DFT results

Calculations on Al4SnO8 in C2/m, #12 with SevenNet-0 (machine-learned potential) yield a shear modulus (Hill average) of 76.61 GPa, a Young's modulus (Hill average) of 196.8 GPa, a Poisson's ratio (Hill average) of 0.284, a longitudinal speed of sound in a polycrystal of 7.814 km/s, a transverse speed of sound in a polycrystal of 4.290 km/s and an elastic Debye temperature of 642.5 K.
Calculations on BiAsSe2Te in R3m with PET-OMAD-S+D3(BJ) (machine-learned potential) yield a lowest optical phonon at the zone centre (negative if imaginary) of 58.51 cm⁻¹.
With PBE, we obtain for La5Co3Al2 in I2_13, #199 a formation energy of -0.3 eV per atom.
Calculations on ZrSe2 in P-3m1 (-4.5% uniaxial strain along [11-20]) with PBE+D3(BJ) yield a volume of 23 Å³ per atom.
Calculations on Cd5Hg3S7Se in R3m, #160 with Stillinger-Weber (force field) yield a volume of 25 Å³ per atom.
Calculations on HfSn3S8 in C2/m, #12 with r²SCAN+D3(BJ) yield an electron effective mass of 0.47 electron masses.
With r²SCAN, we obtain for LuBa2Cu3O6 in P4/mmm, #123 a calculated band gap of 0.0 eV.
Calculations on MnZnSb2O7 in C2, #5 (-0.8% uniaxial deformation along [010]) with r²SCAN yield a magnetic moment of 0.5 μB per atom.